- tungsten cobalt silicide WCoSi (space group F-43m): r²SCAN+rVV10 εd of occupied Co states -3.64 eV